Calculated properties

ordered AlP₀.₂₅As₀.₇₅ (Pmm2) by PBE => effective mass of electrons 0.31 m_0
hawleyite (cadmium(II) sulfide) by LDA (remark: doubtful) => effective mass of electrons 0.12 m_0; vs experiment: CdS (P63mc): electron mass = 0.21 m_e (average weighted mass)